## ordered Sr₀.₅Ca₀.₅Sb₂ [Pm]
r2SCAN+rVV10 results
density of states at the Fermi level: 0.13 per eV per atom

## Ru₅FeNb₄ [C2/m]
r²SCAN results
density of states at the Fermi level: 0.48 per eV per atom

## Sc₃CaSe₄ [P4/mmm]
r²SCAN results
density of states at the Fermi level: 0.52 per eV per atom

## ZnRh₃Y₂ [P6₃/mmc]
r²SCAN results
density of states at the Fermi level: 0.79 per eV per atom

## PtNi₈As₂ [Cm]
r²SCAN results
density of states at the Fermi level: 0.83 per eV per atom

## RuScCaO₆ [P3̄1c]
r²SCAN results
density of states at the Fermi level: 0.27 per eV per atom

## Co₂Ca₂Ge₂C [C2/m]
r²SCAN results
density of states at the Fermi level: 0.43 per eV per atom

## ScHfPtCu [F-43m]
r²SCAN results
density of states at the Fermi level: 0.65 per eV per atom

## Au₄Mg₃Y [P4/mmm]
r²SCAN results
density of states at the Fermi level: 0.39 per eV per atom

## In₄Ag₃MgBa₂ [P4̄m2]
r²SCAN results
density of states at the Fermi level: 0.61 per eV per atom

## AlCu₂Y [P6₃/mmc]
r²SCAN results
density of states at the Fermi level: 0.56 per eV per atom

## Co₆FeSi₃ [P2₁/m]
r²SCAN results
density of states at the Fermi level: 0.22 per eV per atom

## GaPd₁₄Ge [Amm2]
r²SCAN results
density of states at the Fermi level: 1.04 per eV per atom

## Ag₃Sc₂La₃ [Immm]
r²SCAN results
density of states at the Fermi level: 0.89 per eV per atom

## InLa₅Te₄ [I4/m]
r2SCAN+rVV10 results
density of states at the Fermi level: 0.45 per eV per atom

## Mn5Pt6Cu [Immm]
r²SCAN results
density of states at the Fermi level: 0.18 per eV per atom

## Sn₂NiBa [Cmmm]
r²SCAN results
density of states at the Fermi level: 0.58 per eV per atom

## InCuNiSr [R3m]
r²SCAN results
density of states at the Fermi level: 0.50 per eV per atom

## Sn₃Ba₉N₂ [P3̄m1]
r²SCAN results
density of states at the Fermi level: 0.17 per eV per atom

## BiY₂ [I4/mmm]
r2SCAN+rVV10 results
density of states at the Fermi level: 0.79 per eV per atom

## Pd₂RhV₂ [I4/mmm]
r²SCAN results
density of states at the Fermi level: 0.56 per eV per atom

## CoZr₄C₂ [Cmcm]
r²SCAN results
density of states at the Fermi level: 0.41 per eV per atom

## HfSc₅N₆ [C2/m]
r²SCAN results
density of states at the Fermi level: 0.13 per eV per atom

## Cd₄Na₃F₁₂ [Im3̄]
r²SCAN results
density of states at the Fermi level: 0.40 per eV per atom

## ordered Ta₀.₅Nb₀.₅Mo₃ [Amm2]
r²SCAN results
density of states at the Fermi level: 0.41 per eV per atom

## In2Sn [R-3m]
r²SCAN results
density of states at the Fermi level: 0.39 per eV per atom

## HgCdTeS [R3m]
r2SCAN+rVV10 results
density of states at the Fermi level: 0.006 per eV per atom

## Al₃Ti₅Hf [P6₃/mcm]
r²SCAN results
density of states at the Fermi level: 1.00 per eV per atom

## AuLaCaSi₃ [Fmmm]
r²SCAN results
density of states at the Fermi level: 0.38 per eV per atom

## Ga₂RhV [P4/mmm]
r²SCAN results
density of states at the Fermi level: 0.67 per eV per atom

## PtRu₅ [P6̄2m]
r²SCAN results
density of states at the Fermi level: 0.73 per eV per atom

## BiAu₂SrSb [P2₁/m]
r2SCAN+rVV10 results
density of states at the Fermi level: 0.22 per eV per atom